Computed values

- wz-GaN:Be,Ge with 16.7% Be and 16.7% Ge as percentages of all cation sites, unstressed single-domain crystal, disorder represented by a single Ga32Be8Ge8N48 quasirandom cell: HSE06 (remark: not checked against measurements) piezoelectric coefficient e33 0.60 C/m2, piezoelectric coefficient e31 -0.28 C/m2, piezoelectric coefficient e15 -0.19 C/m2, thin-film piezoelectric stress constant e31,f (clamped) -0.42 C/m2
- polar orthorhombic (Pca21) Hf0.5Zr0.5O2 with Ga on 3.12% of the cation sites and P on 3.12% of the cation sites, at zero stress, single quasirandom Hf15Zr15GaPO64 supercell without domain walls, tensor axes: 1 long axis, 3 along P (P = 0 in fluorite): HSE06 (remark: not checked against measurements) piezoelectric coefficient e33 -1.60 C/m2, piezoelectric coefficient e31 -2.69 C/m2, piezoelectric coefficient e32 -2.02 C/m2, piezoelectric coefficient e15 -0.36 C/m2, piezoelectric coefficient e24 0.58 C/m2
- wurtzite Zn0.67Mg0.33O with Se on 4.17% of the anion sites, stress-free, one quasi-random Zn32Mg16O46Se2 cell, single domain: r2SCAN+rVV10 (remark: not checked against measurements) piezoelectric coefficient e33 1.50 C/m2, piezoelectric coefficient e31 -0.63 C/m2, piezoelectric coefficient e15 -0.47 C/m2, thin-film piezoelectric stress constant e31,f (clamped) -1.46 C/m2
- polar orthorhombic (Pca21) ZrO2 with Ga on 3.12% of the cation sites and V on 3.12% of the cation sites, at zero stress, single quasirandom Zr30GaVO64 supercell without domain walls, tensor axes: 1 long axis, 3 along P (P = 0 in fluorite): r2SCAN+rVV10 (remark: not checked against measurements) piezoelectric coefficient e33 -1.88 C/m2, piezoelectric coefficient e31 -2.43 C/m2, piezoelectric coefficient e32 -2.20 C/m2, piezoelectric coefficient e15 -0.43 C/m2, piezoelectric coefficient e24 0.83 C/m2
- polar orthorhombic (Pca21) HfO2 with Al on 6.25% of the cation sites and W on 3.12% of the cation sites, stress-free, one quasi-random Hf29Al2WO64 cell, single domain, axis 1 the long one and 3 along the polarization as counted from fluorite: r2SCAN+rVV10 (remark: not checked against measurements) piezoelectric coefficient e33 -1.72 C/m2, piezoelectric coefficient e31 -2.59 C/m2, piezoelectric coefficient e32 -1.80 C/m2, piezoelectric coefficient e15 -0.44 C/m2, piezoelectric coefficient e24 0.67 C/m2
- Ca-doped polar orthorhombic (Pca2_1) HfO2 with Ca on 3.12% of cation sites, compensating vacancies on 1.56% and uncompensated vacancies on 1.56% of the O sites, at zero stress, single quasirandom Hf31CaO62 supercell without domain walls, tensor axes: 1 long axis, 3 along P (P = 0 in fluorite): HSE06 (remark: not checked against measurements) piezoelectric coefficient e33 -1.22 C/m2, piezoelectric coefficient e31 -1.50 C/m2, piezoelectric coefficient e32 -1.28 C/m2, piezoelectric coefficient e15 -0.25 C/m2, piezoelectric coefficient e24 0.53 C/m2
- polar orthorhombic (Pca21) Hf0.5Zr0.5O2 with Al on 6.25% of the cation sites and P on 6.25% of the cation sites, stress-free, one quasi-random Hf14Zr14Al2P2O64 cell, single domain, axis 1 the long one and 3 along the polarization as counted from fluorite: r2SCAN+rVV10 (remark: not checked against measurements; functionals disagree widely) piezoelectric coefficient e33 -0.80 C/m2
- polar Pca2₁ phase of HfO2 with 6.25 cat.% Y and H on 3.12% of anion sites, at zero stress, single quasirandom Hf30Y2O62H2 supercell without domain walls, tensor axes: 1 long axis, 3 along P (P = 0 in fluorite): r2SCAN+rVV10 (remark: not checked against measurements) piezoelectric coefficient e33 -1.35 C/m2, piezoelectric coefficient e31 -1.43 C/m2, piezoelectric coefficient e32 -1.41 C/m2, piezoelectric coefficient e15 -0.19 C/m2, piezoelectric coefficient e24 0.59 C/m2
- polar orthorhombic (Pca21) Hf0.5Zr0.5O2 with Zn on 6.25% of the cation sites and W on 6.25% of the cation sites, at zero stress, single quasirandom Hf14Zr14Zn2W2O64 supercell without domain walls, tensor axes: 1 long axis, 3 along P (P = 0 in fluorite): r2SCAN (remark: not checked against measurements) piezoelectric coefficient e33 -1.55 C/m2, piezoelectric coefficient e31 -2.70 C/m2, piezoelectric coefficient e32 -1.80 C/m2, piezoelectric coefficient e15 -0.41 C/m2, piezoelectric coefficient e24 0.65 C/m2
- Hf0.5Zr0.5O2 (polar orthorhombic Pca2₁) doped with Ba on 6.25% of the cation sublattice and charge-balanced by vacancies on 3.12% of O sites, ε_biax = 0%, (111) film, one Hf15Zr15Ba2O62 SQS, monodomain, axes: 1 long, 3 along P (P = 0 in fluorite): r2SCAN+rVV10 (remark: not checked against measurements) piezoelectric coefficient e33 -1.60 C/m2, piezoelectric coefficient e31 -1.53 C/m2, piezoelectric coefficient e32 -2.00 C/m2, piezoelectric coefficient e15 -0.30 C/m2, piezoelectric coefficient e24 0.50 C/m2
- polar orthorhombic (Pca21) HfO2 with Sc on 3.12% of the cation sites and V on 3.12% of the cation sites, at zero stress, single quasirandom Hf30ScVO64 supercell without domain walls, tensor axes: 1 long axis, 3 along P (P = 0 in fluorite): PBEsol (remark: not checked against measurements) piezoelectric coefficient e33 -1.48 C/m2, piezoelectric coefficient e31 -2.36 C/m2, piezoelectric coefficient e32 -1.76 C/m2, piezoelectric coefficient e15 -0.35 C/m2, piezoelectric coefficient e24 0.64 C/m2
- wurtzite ZnO with Sc on 12.5% of the cation sites and compensating vacancies on 6.25% of the cation sites, stress-free, one quasi-random Zn39Sc6O48 cell, single domain: HSE06 (remark: not checked against measurements) piezoelectric coefficient e33 1.45 C/m2, piezoelectric coefficient e31 -0.37 C/m2, piezoelectric coefficient e15 -0.30 C/m2, thin-film piezoelectric stress constant e31,f (clamped) -1.20 C/m2
- polar orthorhombic (Pca21) HfO2 with Sr on 6.25% of the cation sites and W on 6.25% of the cation sites, at zero stress, single quasirandom Hf28Sr2W2O64 supercell without domain walls, tensor axes: 1 long axis, 3 along P (P = 0 in fluorite): PBEsol (remark: not checked against measurements) piezoelectric coefficient e33 -1.50 C/m2, piezoelectric coefficient e31 -2.01 C/m2, piezoelectric coefficient e32 -1.47 C/m2, piezoelectric coefficient e15 -0.25 C/m2, piezoelectric coefficient e24 0.69 C/m2
- HfO2 (polar orthorhombic Pca2₁) doped with Gd on 12.5% of the cation sublattice and charge-balanced by vacancies on 3.12% of O sites, ε_biax = 0%, (111) film, one Hf28Gd4O62 SQS, monodomain, axes: 1 long, 3 along P (P = 0 in fluorite): LDA (remark: not checked against measurements) piezoelectric coefficient e33 -0.81 C/m2, piezoelectric coefficient e31 0.05 C/m2, piezoelectric coefficient e32 -0.95 C/m2, piezoelectric coefficient e15 0.31 C/m2, piezoelectric coefficient e24 0.78 C/m2
- polar orthorhombic (Pca21) Hf0.5Zr0.5O2 with Ge on 6.25% of the cation sites and Ce on 6.25% of the cation sites, at zero stress, single quasirandom Hf14Zr14Ge2Ce2O64 supercell without domain walls, tensor axes: 1 long axis, 3 along P (P = 0 in fluorite): LDA (remark: not checked against measurements) piezoelectric coefficient e33 -2.05 C/m2, piezoelectric coefficient e31 -1.42 C/m2, piezoelectric coefficient e32 -1.75 C/m2, piezoelectric coefficient e15 -0.16 C/m2, piezoelectric coefficient e24 0.98 C/m2
- HfO2 (polar orthorhombic Pca2₁) doped with Lu on 6.25% of the cation sublattice and charge-balanced by vacancies on 1.56% of O sites, ε_biax = +2%, (001) film, one Hf30Lu2O63 SQS, monodomain, axes: 1 long, 3 along P (P = 0 in fluorite): PBEsol (remark: not checked against measurements) piezoelectric coefficient e33 -1.83 C/m2, piezoelectric coefficient e31 -2.60 C/m2, piezoelectric coefficient e32 -1.63 C/m2, piezoelectric coefficient e15 -0.52 C/m2, piezoelectric coefficient e24 0.45 C/m2